DFT results

interstitial nitrogen at the Σ = 5 (310)[001] symmetrical tilt grain boundary in Al₃Sc (L12 structure), areal solute density 1/1.06 nm⁻² by DFT (PBEsol) (remark: not checked against measurements) -> change in ideal work of separation per segregant atom, Rice-Wang thermodynamic model, segregant remaining at its as-fractured site (negative if embrittling) 0.09 eV
Cu substituting for Ru at the Σ9 (221)[1-10] symmetric tilt grain boundary in CsCl-type RuAl, one solute atom per 0.80 nm² by DFT (PBEsol) (remark: not checked against measurements) -> Δ(2γ_int) per solute atom in the Rice-Wang model, solute at its most stable site on either fracture surface (negative = embrittling) -1.42 eV
H dopant at the coincidence-site-lattice interface between Ru(0001) and two stacked graphene sheets, area per solute 0.82 nm², commensurate at 13:16 surface cells, twist angle of 13.9°, in-plane strains of -1% and -1% in the graphene by rev-vdW-DF2 (remark: the same calculation in r2SCAN missed its lab check; an idealized interface, with no sites tried inside the graphene) -> W_sep(with solute) − W_sep(clean) per solute atom (Rice-Wang, solute on the graphene fracture surface) 1.71 eV
Co at the Mo/TiN coincidence phase boundary, (110) plane of Mo against the Ti-terminated (111) plane of TiN, A = 0.98 nm² per solute, coincidence lattice of 14:13 surface meshes, azimuthal rotation 0.8°, TiN strained by 0.2% and -2.7% by RPBE (remark: the same calculation in r2SCAN missed its lab check; an idealized interface, with no sites tried inside the TiN) -> Rice-Wang ΔW_sep per solute, solute retained on the cleaved Mo surface (< 0 embrittling) -0.23 eV
Ag-for-Al substitution at the Σ5 (310)[001] symmetric tilt grain boundary in NiAl of CsCl type, areal solute density 1/0.78 nm⁻² by DFT (PBEsol) (remark: not checked against measurements) -> Δ(2γ_int) per solute atom in the Rice-Wang model, solute at its most stable site on either fracture surface (negative = embrittling) -0.33 eV
Al-site P at the commensurate RuAl(110)/3C-SiC(111) heterointerface, Si-terminated on the SiC side, A = 1.64 nm² per solute, coincidence lattice of 13:20 surface meshes, azimuthal rotation 16.1°, SiC strained by 0.8% and -1.3% by DFT (PBEsol) (remark: the same calculation in r2SCAN missed its lab check; an idealized interface, with no sites tried inside the SiC) -> solute-induced change in the work of separation per solute atom in the Rice-Wang model, solute on the RuAl side after fracture (negative = embrittling) -0.10 eV
Cr at the (101̄2)[12̄10] symmetric tilt grain boundary of hcp Ru, areal solute density 1/0.69 nm⁻² by RPBE (remark: only its sign in r2SCAN was checked against measurements) -> Δ(2γ_int) per solute atom in the Rice-Wang model, solute at its most stable site on either fracture surface (negative = embrittling) 0.47 eV
C segregated to the coincidence interface between Ru(0001) and TiN(001), A = 1.01 nm² per solute, coincidence lattice of 16:11 surface meshes, azimuthal rotation 4.3°, TiN strained by 3.1% and -0.2% by RPBE (remark: the same calculation in r2SCAN missed its lab check; an idealized interface, with no sites tried inside the TiN) -> solute-induced change in the work of separation per solute atom in the Rice-Wang model, solute on the TiN side after fracture (negative = embrittling) 1.43 eV
Cl at the Mo(110)/α-quartz SiO₂(0001) coincidence interface with O-terminated SiO₂, A = 1.19 nm² per solute, coincidence lattice of 17:6 surface meshes, azimuthal rotation 4.7°, SiO₂ strained by -0.9% and -4.3% by DFT (r2SCAN) (remark: this method missed its lab check; an idealized interface, with no sites tried inside the SiO2; the partner has distorted; the conductor would break within itself first; the fracture surfaces are metastable; the bare oxygen-rich face may have a lower form) -> Rice-Wang ΔW_sep per solute, solute retained on the cleaved Mo surface (< 0 embrittling) -2.16 eV, areal change in interface separation energy caused by the solute, solute left on the Mo surface -0.29 J/m2
Mn substituting for Co at the Σ11 (113)[1-10] symmetric tilt grain boundary in fluorite CoSi2, one solute atom per 0.94 nm² by DFT (PBEsol) (remark: not checked against measurements; the fracture surfaces are metastable) -> change in ideal work of separation per segregant atom, Rice-Wang thermodynamic model, segregant remaining at its as-fractured site (negative if embrittling) 0.11 eV
oxygen at the coincidence-lattice interface between Mo(110) and the Si-terminated (111) face of cubic 3C-SiC, A = 0.84 nm² per solute, coincidence lattice of 6:5 surface meshes, azimuthal rotation 19.5°, SiC strained by 2.3% and 0.2% by DFT (r2SCAN) (remark: this method missed its lab check; an idealized interface, with no sites tried inside the SiC; includes a transfer of charge that parted faces wouldn't have) -> solute-induced change in the work of separation per solute atom in the Rice-Wang model, solute on the SiC side after fracture (negative = embrittling) -1.23 eV, change in work of separation per unit area, solute on the SiC fracture surface -0.23 J/m2
bcc Mo Σ5 (210)[001] symmetrical tilt grain boundary with Ni impurity, areal solute density 1/0.89 nm⁻² by RPBE (remark: only its sign in r2SCAN was checked against measurements) -> Δ(2γ_int) per solute atom in the Rice-Wang model, solute at its most stable site on either fracture surface (negative = embrittling) -0.34 eV
interstitial H atom at the coincidence interface formed by the RuAl(110) and Ti(0001) surfaces, one solute atom per 1.26 nm², with Ti strained -2.2% and -4.2% to fit a 10:18 surface-cell match at 5.3° rotation by DFT (PBEsol) (remark: the same calculation in r2SCAN missed its lab check; an idealized interface, with no sites tried inside the Ti; the conductor would break within itself first) -> Rice-Wang ΔW_sep per solute, solute retained on the cleaved Ti surface (< 0 embrittling) -0.63 eV
W-for-Al substitution at the Σ5 (310)[001] symmetric tilt grain boundary in IrAl of CsCl type, areal solute density 1/0.85 nm⁻² by DFT (PBEsol) (remark: not checked against measurements) -> Δ(2γ_int) per solute atom in the Rice-Wang model, solute at its most stable site on either fracture surface (negative = embrittling) 0.13 eV
interfacial Si in the Rh(111)/N-TaN(0001) coincidence interface (N-terminated TaN, WC structure type), A = 1.00 nm² per solute, coincidence lattice of 16:13 surface meshes, azimuthal rotation 13.9°, TaN strained by 1.5% and 1.5% by DFT (r2SCAN) (remark: this method missed its lab check; an idealized interface, with no sites tried inside the TaN; the host has moments that may be an artifact; the fracture surfaces are metastable) -> Rice-Wang ΔW_sep per solute, solute retained on the cleaved Rh surface (< 0 embrittling) -0.32 eV, areal change in interface separation energy caused by the solute, solute left on the Rh surface -0.05 J/m2
interstitial F at the coincidence interface of tetragonal MoSi2(110) with Ti(0001), one solute atom per 0.71 nm², matched at 4:9 surface cells, rotated by 0.1°, Ti strained by 2.8% and 2.5% by RPBE (remark: the same calculation in r2SCAN missed its lab check; an idealized interface, with no sites tried inside the Ti; the conductor would break within itself first) -> solute-induced change in the work of separation per solute atom in the Rice-Wang model, solute on the MoSi₂ side after fracture (negative = embrittling) -0.76 eV
Cl at the Σ11 (113)[1-10] symmetric tilt grain boundary in fcc Cu, one solute atom per 0.85 nm² by DFT (r2SCAN) (remark: only its sign was checked against measurements) -> change in ideal work of separation per segregant atom, Rice-Wang thermodynamic model, segregant remaining at its as-fractured site (negative if embrittling) -3.33 eV, change in ideal work of separation per area, solute remaining where cleavage leaves it -0.63 J/m2
Cl at the Cu(001)/TiN(001) coincidence interface, A = 0.83 nm² per solute, coincidence lattice of 13:9 surface meshes, azimuthal rotation 33.7°, TiN strained by 1.5% and 1.5% by DFT (r2SCAN) (remark: this method missed its lab check; an idealized interface, with no sites tried inside the TiN; a lower, rearranged form on a fracture surface isn't counted; a lower, rearranged form isn't counted) -> Rice-Wang ΔW_sep per solute, solute retained on the cleaved Cu surface (< 0 embrittling) -2.15 eV, areal change in interface separation energy caused by the solute, solute left on the Cu surface -0.41 J/m2
interfacial B in the Mo(110)/Ta-TaN(0001) coincidence interface (Ta-terminated TaN, WC structure type), A = 1.05 nm² per solute, coincidence lattice of 15:14 surface meshes, azimuthal rotation 0.4°, TaN strained by 1.4% and -0.7% by DFT (r2SCAN) (remark: this method missed its lab check; an idealized interface, with no sites tried inside the TaN; the host has moments that may be an artifact) -> solute-induced change in the work of separation per solute atom in the Rice-Wang model, solute on the TaN side after fracture (negative = embrittling) 0.04 eV, change in work of separation per unit area, solute on the TaN fracture surface 0.01 J/m2
O at the fcc Al Σ5 (310)[001] symmetric tilt GB, areal solute density 1/1.01 nm⁻² by DFT (r2SCAN) (remark: only its sign was checked against measurements) -> change in ideal work of separation per segregant atom, Rice-Wang thermodynamic model, segregant remaining at its as-fractured site (negative if embrittling) 0.00 eV, change in ideal work of separation per area, solute remaining where cleavage leaves it 0.00 J/m2
Sb incorporated on the Si sublattice where Si-terminated CoSi₂(111) meets N-terminated WC-type TaN(0001) in a coincidence lattice, A = 0.86 nm² per solute, coincidence lattice of 7:12 surface meshes, azimuthal rotation 10.9°, TaN strained by -2.2% and -2.2% by DFT (r2SCAN) (remark: this method missed its lab check; an idealized interface, with no sites tried inside the TaN; a lower structure may exist; the clean interface may be only metastable; the conductor would break within itself first; the fracture surfaces are metastable) -> solute-induced change in the work of separation per solute atom in the Rice-Wang model, solute on the CoSi₂ side after fracture (negative = embrittling) -1.65 eV, change in work of separation per unit area, solute on the CoSi₂ fracture surface -0.31 J/m2
Cu substituting for Rh at the Σ3 (111)[1-10] symmetric tilt grain boundary in CsCl-type RhAl, one solute atom per 0.61 nm² by DFT (r2SCAN) (remark: not checked against measurements; the fracture surfaces are metastable) -> Δ(2γ_int) per solute atom in the Rice-Wang model, solute at its most stable site on either fracture surface (negative = embrittling) -1.15 eV, W_sep(segregated) − W_sep(clean), solute at the lowest-energy site on either fracture surface -0.30 J/m2, FS segregation energy of the solute from a substitutional site in bulk RhAl, minimum-energy site on either fracture surface (negative = bound) -1.71 eV
P substituting for Co at the coincidence interface of Si-terminated CoSi2(111) with Ti(0001), one solute atom per 0.86 nm², with Ti strained -2.2% and -2.2% to fit a 7:12 surface-cell match at 10.9° rotation by DFT (r2SCAN) (remark: this method missed its lab check; an idealized interface, with no sites tried inside the Ti; the partner has distorted; the fracture surfaces are metastable; the host has moments that may be an artifact; the interface was relaxed in a higher electronic state; the conductor would break within itself first) -> solute-induced change in the work of separation per solute atom in the Rice-Wang model, solute on the CoSi₂ side after fracture (negative = embrittling) -1.47 eV, change in work of separation per unit area, solute on the CoSi₂ fracture surface -0.28 J/m2
S substituting for Co at the coincidence interface of Si-terminated CoSi2(111) with two sheets of graphene, one solute atom per 1.10 nm², matched at 3:7 surface cells, rotated by 10.9°, graphene strained by 0.1% and 0.1% by r2SCAN+rVV10 (remark: the same calculation in r2SCAN missed its lab check; an idealized interface, with no sites tried inside the graphene) -> W_sep(with solute) − W_sep(clean) per solute atom (Rice-Wang, solute on the graphene fracture surface) 4.04 eV, change in the work of separation per area (solute on the graphene fracture surface) 0.59 J/m²
P substituting for Si at the coincidence interface of tetragonal MoSi2(110) with Si-terminated 3C-SiC(111), A = 0.71 nm² per solute, coincidence lattice of 4:9 surface meshes, azimuthal rotation 0.1°, SiC strained by -2% and -2.3% by RPBE (remark: the same calculation in r2SCAN missed its lab check; an idealized interface, with no sites tried inside the SiC) -> solute-induced change in the work of separation per solute atom in the Rice-Wang model, solute on the MoSi₂ side after fracture (negative = embrittling) 0.16 eV
Cu interstitial at the (101̄2) twin boundary in WC-type TaN, areal solute density 1/0.69 nm⁻² by DFT (r2SCAN) (remark: not checked against measurements) -> Δ(2γ_int) per solute atom in the Rice-Wang model, solute at its most stable site on either fracture surface (negative = embrittling) -2.35 eV, W_sep(segregated) − W_sep(clean), solute at the lowest-energy site on either fracture surface -0.55 J/m2, E_seg^FS (interstitial in bulk TaN → lowest-energy site on either fracture surface, negative = bound) -7.70 eV
C substituting for Si at the B20 CoSi(001)/O-terminated α-quartz SiO₂(0001) coincidence interface, A = 1.54 nm² per solute, coincidence lattice of 8:7 surface meshes, azimuthal rotation 0°, SiO₂ strained by 2.9% and 1.8% by DFT (r2SCAN) (remark: this method missed its lab check; an idealized interface, with no sites tried inside the SiO2; the partner has distorted; the host has moments that may be an artifact; the interface was relaxed in a higher electronic state; the conductor would break within itself first; the fracture surfaces are metastable; the bare oxygen-rich face may have a lower form) -> solute-induced change in the work of separation per solute atom in the Rice-Wang model, solute on the CoSi side after fracture (negative = embrittling) -1.33 eV, change in work of separation per unit area, solute on the CoSi fracture surface -0.14 J/m2
fcc Rh Σ3(112)[11̄0] symmetrical tilt grain boundary with Al solute, areal solute density 1/0.71 nm⁻² by RPBE (remark: only its sign in r2SCAN was checked against measurements) -> Δ(2γ_int) per solute atom in the Rice-Wang model, solute at its most stable site on either fracture surface (negative = embrittling) -0.19 eV
(112)[11̄0] symmetric tilt GB of θ-CuAl₂ with an interstitial O solute, areal solute density 1/0.83 nm⁻² by DFT (r2SCAN) (remark: not checked against measurements; the fracture surfaces are metastable) -> Δ(2γ_int) per solute atom in the Rice-Wang model, solute at its most stable site on either fracture surface (negative = embrittling) -0.14 eV, W_sep(segregated) − W_sep(clean), solute at the lowest-energy site on either fracture surface -0.03 J/m2, E_seg^FS (interstitial in bulk CuAl₂ → lowest-energy site on either fracture surface, negative = bound) -0.34 eV
Mn at the coincidence interface of Rh(111) with Ti-terminated TiN(111), one solute atom per 1.00 nm², matched at 16:13 surface cells, rotated by 13.9°, TiN strained by -0.4% and -0.4% by DFT (r2SCAN) (remark: this method missed its lab check; an idealized interface, with no sites tried inside the TiN; the conductor would break within itself first) -> Rice-Wang ΔW_sep per solute, solute retained on the cleaved Rh surface (< 0 embrittling) -0.25 eV, areal change in interface separation energy caused by the solute, solute left on the Rh surface -0.04 J/m2
interstitial C at the coincidence interface of Si-terminated CoSi2(111) with Ru(0001), one solute atom per 0.86 nm², matched at 7:13 surface cells, rotated by 5.2°, Ru strained by 2% and 2% by DFT (PBEsol) (remark: the same calculation in r2SCAN missed its lab check; an idealized interface, with no sites tried inside the Ru; the conductor would break within itself first) -> Rice-Wang ΔW_sep per solute, solute retained on the cleaved Ru surface (< 0 embrittling) -0.47 eV
interstitial O at the coincidence interface of NiAl(110) with two sheets of graphene, area per solute 1.04 nm², commensurate at 9:20 surface cells, twist angle of 30°, in-plane strains of 0.8% and -1.2% in the graphene by rev-vdW-DF2 (remark: the same calculation in r2SCAN missed its lab check; an idealized interface, with no sites tried inside the graphene) -> W_sep(with solute) − W_sep(clean) per solute atom (Rice-Wang, solute on the graphene fracture surface) 3.99 eV